Compound & Symmetry & Functional & Shear modulus [GPa] & Young's modulus (Y) [GPa] \\
\hline
Au9 N1 O11 Si2 & P1, No. 1 & r²SCAN & 12 & 33 \\
PrNb2Ir2 & I4/mmm & r²SCAN & 57 & 153 \\
Al1 C2 Hf1 Ta2 & P6$_3$/mmc, No. 194 & r²SCAN & 155 & 375 \\
Mn4 Nd1 Si2 & Cmmm, No. 65 & r²SCAN & 70 & 164 \\
La1 Mo6 Se8 & R$\bar{3}$, No. 148 & r²SCAN & 34 & 89 \\
Cs2 F5 Sb1 & Cmcm, No. 63 & r2SCAN+rVV10 & 14 & 35 \\
Ba4 N1 Zn4 & I4/mmm, No. 139 & r2SCAN+rVV10 & 13 & 34 \\
Gd3 Mg1 O1 & Pm$\bar{3}$m, No. 221 & r²SCAN & 40 & 100 \\
Pb3 Sc5 & P6$_3$/mcm, No. 193 & r2SCAN+rVV10 & 52 & 126 \\
I1 N1 Zn2 & Pnma, No. 62 & r2SCAN+rVV10 & 25 & 68 \\
RbLiCdO2 & C2/m & r²SCAN & 14 & 38 \\
Al2RuO6 & P42/mnm & r²SCAN & 112 & 289 \\
Ge1 Ti2 & P$\bar{6}$2m, No. 189 & r²SCAN & 81 & 205 \\
Sc5Rh2Al4 & Pbam & r²SCAN & 52 & 132 \\
Ba1 Ga3 Mg5 & Cmcm, No. 63 & r²SCAN & 24 & 60 \\
AlB2-type yttrium diboride & - & r2SCAN+rVV10 & 160 & 365 \\